1. α-cristobalite SiO2(101) with a single-silanol density of 4.9 nm⁻², band of the Si-O stretch of OH bonded to Si (mixed with the motion of the slab's own bonds; the higher in wavenumber of 2 such; 2 modes per cell) at the reacting site before the step O-HfCl3* + glycol → O-HfCl2(OCH2CH2OH)* + HCl (earlier: HfCl4 binds at O-H and loses Cl as HCl), slab model with a cell area of 1.6 nm²: rev-vdW-DF2 average bond length for the stretching mode 1.629 Å
2. pristine m-WO3(001) surface, band of the symmetric Hf-Cl stretch of Cl bonded to Hf (one mode per cell) at the reacting site after the step HfCl4 → HfCl3* + Cl*, slab model with a cell area of 1.1 nm²: rev-vdW-DF2 (remark: the product may have lower forms) average bond length for the stretching mode 2.308 Å
3. β-Si3N4(0001) with surface densities of 6.0 nm⁻² for NH2 and 6.0 nm⁻² for NH, band of the antisymmetric Si-N stretch of NH bonded to two Si (one mode per cell) at the reacting site after the step N-H* + HfBr4 → N-HfBr3* + HBr, slab model with a cell area of 1.5 nm²: r2SCAN+rVV10 (remark: the product may have lower forms) average bond length for the stretching mode 1.705 Å, bond-projected interatomic force constant in Cartesian coordinates 20.4 eV/Å²
4. clean Si(001)-2×1, band of the antisymmetric Ge-H stretch of GeH2 bonded to two Ge (mixed with the antisymmetric Ge-H stretch of GeH2 bonded to Ge; one mode per cell) at the reacting site after the step Ge2H6(g) → Ge2H5* + H* (at the two atoms of one dimer (bare Si and bare Ge)), 2.4 nm² cell: rev-vdW-DF2 (remark: the product may have lower forms) average bond length for the stretching mode 1.544 Å
5. hydroxylated monoclinic HfO2(-111) with terminal and bridging OH densities of 2.3 and 2.3 nm⁻² respectively, band of the antisymmetric Hf-O stretch of O bonded to three Hf and W (mixed with the Hf-F stretch of F bonded to Hf and W; one mode per cell) at the reacting site after the step O-H* + WF6 → O-WF5* + HF, slab model with a cell area of 1.3 nm²: r2SCAN+rVV10 (remark: other bonds also changed, which the equation doesn't show; the product may have lower forms) average bond length for the stretching mode 2.284 Å, bond-projected interatomic force constant in Cartesian coordinates 0.9 eV/Å², contribution of the assigned motion to the band 68 %
6. amorphous InGaZnO4 with a surface OH density of 6.9 nm⁻², band of the antisymmetric Mo-O stretch of O bonded to Mo (one mode per cell) at the reacting site before the step O-H* + O-MoO2Cl* → (O)2MoO2* + HCl (earlier: MoO2Cl2 binds at O-H and loses Cl as HCl), slab model with a cell area of 1.2 nm²: rev-vdW-DF2 (remark: one small patch, and a learned potential made the glass) average bond length for the stretching mode 1.720 Å
7. (2×2)-O/Ir(111), 0.25 ML in fcc hollow sites, band of the C-H stretch of CH bonded to two C and Ru (5 modes per cell) at the reacting site after the step RuCp2 → Ru(C5H5)* + C5H5*, slab model with a cell area of 1.0 nm²: rev-vdW-DF2 (remark: the product may have lower forms) average bond length for the stretching mode 1.089 Å
8. bare Ru(0001), band of the N-C stretch of CH3 bonded to N (mixed with the N-C stretch of CH2 bonded to N and Ru; one mode per cell) at the reacting site after the step NMe2* → MeN=CH2* + H* (earlier: NMe2 is adsorbed alone), 1.0 nm² cell: rev-vdW-DF2 (remark: the product may have lower forms) average bond length for the stretching mode 1.467 Å
9. bare Rh(111), band of the antisymmetric Rh-O stretch of O bonded to three Rh (2 modes per cell) at the reacting site after the step OMe* → O* + CH3* (earlier: OMe is adsorbed alone), 1.0 nm² cell: r2SCAN+rVV10 (remark: the product may have lower forms) average bond length for the stretching mode 1.987 Å, bond-projected interatomic force constant in Cartesian coordinates 8.5 eV/Å²
10. pristine Mo(110), band of the C-H stretch of CH3 bonded to Al and Mo (the higher in wavenumber of 2 such; one mode per cell) at the reacting site after the step AlMe3 → AlMe2* + Me*, slab model with a cell area of 1.1 nm²: rev-vdW-DF2 (remark: the product may have lower forms) average bond length for the stretching mode 1.105 Å
11. hydroxylated hexagonal La2O3(0001), with 10.0 OH per nm², band of the O-H stretch of weakly hydrogen-bonded OH bonded to three La (2 modes per cell) at the reacting site after the step O-H* + MoO2Cl2 → O-MoO2Cl* + HCl, 1.2 nm² cell: GGA-PBEsol (remark: one of several forms of this termination; the product may have lower forms) average bond length for the stretching mode 0.976 Å